| formula | symmetry | case | method | remark | result |
|---|---|---|---|---|---|
| Ag2GeSe2S | Cmc21 | (110) surface, ending in SeS over Ge | r2SCAN+rVV10 | - | tensile surface stress averaged over directions 0.0 N/m |
| Fe1.5In0.5O3 | R-3c | random alloy | HSE | - | calculated band gap 3.42 eV |
| wolframite-type MgMoO4 | P2/c | Cl on O's site, site 4g at 0.28 0.39 0.06 | r2SCAN with HSE06 band edges | further charges may be stable | transition level above valence band (+1/0) 3.05 eV; transition level below conduction band (+1/0) 0.90 eV |
| 4H-SiC | P6₃mc | Ru diffusing interstitially, doubly positive | r²SCAN | - | migration barrier (within the (0 0 1) plane) 3.26 eV; upper bound on the migration barrier (in all three dimensions) 4.07 eV |
| cubic HgMg₃Te₄ | P4̄3m | Al substituting for Mg, in the growth regime where the defect forms most readily | r2SCAN+rVV10 with HSE06 band edges | - | formation energy with Fermi level in mid gap 0.02 eV |
| orthorhombic NaKS | Pnma | F substituting for S | r2SCAN with HSE06 band edges | - | zero phonon line (hole capture at charge 0) 2.89 eV; relaxation energy (hole capture at charge 0) 0.81 eV; mean phonon energy (hole capture at charge 0) 26 meV; lower bound on the Huang Rhys factor (hole capture at charge 0) 31.1; classical barrier to nonradiative capture (hole capture at charge 0) 1.34 eV; emission peak if radiative (hole capture at charge 0) 2.08 eV |
| tetragonal AlInP₂ | I4̄2d | - | r2SCAN with HSE06 band edges | - | p type limit above valence band -0.12 eV; n type limit below conduction band -0.38 eV |
| MoS2 | P63/mmc | N on S's site | r2SCAN+rVV10 with HSE06 band edges | The perfect crystal gains by a distortion that a defect or a carrier set off in another calculation, so it is probably unstable at 0 K, and these numbers are for the undistorted form | unpaired electrons (charge 0) 1; unpaired electrons (charge -1) 0.00 |
| orthorhombic MgSe₂O₅ | Pbcn | - | r²SCAN | - | formation energy -1.42 eV per atom |
| monoclinic Ca₅Si₂N₆ | C2/m | interstitial N | r2SCAN with HSE06 band edges | further charges may be stable | unpaired electrons (charge +3) 0.00; unpaired electrons (charge +1) 2; unpaired electrons (charge 0) 1; unpaired electrons (charge -1) 0.00; unpaired electrons (charge -3) 0.00 |
| orthorhombic Mg₃SeS₂ | Immm | vacancy on the Se sublattice, in the growth regime where the defect forms most readily | r2SCAN with HSE06 band edges | further charges may be stable | formation energy with Fermi level in mid gap 0.52 eV |
| orthorhombic Al₂Sr₅Sb₆ | Pnma | Sn substituting for Sb, 4c site (0.5, 0.25, 0.91) | r2SCAN+rVV10 with HSE06 band edges | - | transition level above valence band (0/-1) 0.28 eV; transition level below conduction band (0/-1) 1.01 eV |